Simulation summary

PBEsol gives the (101̄1) ScCr₆Ge₆ surface (space group P6/mmm, hexagonal) (7.6 Å thick film) (remark: doubtful: the cells may be in different spin or electronic states, so their differences needn't come from the stated change) a magnetization M of 0.17 μB/atom.
PBEsol gives MoW₂Mn₆Si₃ (space group C2/m, monoclinic) a volume of 11.8 Å3/atom.
HSE06 gives CaPd6As4 (space group P-6m2) a D(E) averaged from about 0.4 eV below to about 0.4 eV above EF of 0.398 states/eV per atom.
r2SCAN predicts that Ga2Te5 (space group I4/m) (remark: doubtful) has a hole effective mass mh* harmonically averaged over directions of 0.470 mₑ.
MACE-MPA-0 (machine-learned potential) predicts that the (100) surface of TaV2Co5 (space group I4/mmm) (7.2 Å film) has a γ_surf of 2.56 J/m².
PET-MAD-S 1.6 (machine-learned potential) gives HfMoS2TeSe (space group Imm2) a GH of 16.62 GPa, an E_Hill of 44.35 GPa, a Γ-point frequency of the computational cell's topmost phonon branch of 381.5 cm^-1, a mixing energy relative to Hf₂S₂TeSe and Mo₂S₂TeSe in the Imm2 structure of 99.54 meV per atom, a Hill-averaged Poisson ratio of 0.334 and a longitudinal acoustic velocity (polycrystalline average) of 3.202 km/s.
rVV10 gives a nanosheet of PdSnSe₄ (space group P2/m, monoclinic) (1-layer) an ionisation energy of 5.74 eV.
r2SCAN+SOC predicts that the (101̄0) Ca₃AuIn₃Ge₂ surface (space group P6̄2m, hexagonal) (6.3 Å thick film) has a calculated band gap of 0.00 eV.
r2SCAN predicts that a neutral vacant Ba site (Va_Ba) (site 2 of 2) in Ba₃ZrTi₂O₉ (space group Amm2, orthorhombic) (30-site supercell) has a total spin magnetic moment of the cell of 2 μB and a maximum atom-resolved spin moment of 0.414 μB.
vdW-DF3-opt1 predicts that the (110) TiPdNiAl surface (space group F4̄3m, cubic) (12.8 Å thick film) has a D(E) averaged from about 0.2 eV below to about 0.2 eV above EF of 0.776 states/eV per atom.
PBEsol gives ordered AlAs₀.₄Sb₀.₆ (space group R3m, rhombohedral) (remark: without LO-TO splitting) a highest phonon wavenumber at q = 0 (without LO–TO splitting) of 360 cm^-1.
PBEsol+D3 predicts that GaB₃N₄ (space group P4̄3m, cubic) has a Vickers hardness (empirical model) of 34.50 GPa, a longitudinal acoustic velocity (polycrystalline average) of 11.74 km/s, a transverse sound velocity vt of the polycrystalline aggregate of 7.080 km/s and a Debye temperature from elastic wave velocities of 1207 K.
HSE06 gives Ca₆La₃Al₂GaN₃ (space group C2/m, monoclinic) a D(E) averaged from about 0.4 eV below to about 0.4 eV above EF of 0.589 states/eV per atom and a mixing energy relative to Ca₂LaAlN and Ca₂LaGaN in the P4/mmm structure of 0.382 meV per atom.
r2SCAN+rVV10 predicts that Cr at the Sn position (Cr_Sn) in Cu3Au-type Pd₃Sn (1/8 substitution) (remark: doubtful: the moment doesn't fit the electron count, so bands are partly filled on this k-mesh) has a total spin magnetic moment of the cell of 3.443 μB and a maximum atom-resolved spin moment of 3.535 μB.
r2SCAN predicts that MnPd₄Zn₃ (space group Pmmm, orthorhombic) has a K0 of 155 GPa.
LDA gives the (110) surface of TaNbMo2 (space group P4/mmm) (9.0 Å film) a D(E) averaged from about 0.2 eV below to about 0.2 eV above EF of 0.936 states/eV per atom.